Calculations on Co2AgSbTe4 in No. 121 with PBEsol yield a volume of 27.0 Å^3/atom. With PBEsol+D3(BJ), we obtain for Kr in No. 194 a volume of 45.6 Å^3/atom. With r2SCAN, we obtain for TlIF6 in R-3m a volume of 18.1 Å^3/atom. With PBEsol, we obtain for V2Nb5 in No. 139 ((001) biaxial strain, ε = -1.2%) a volume of 16.0 Å^3/atom.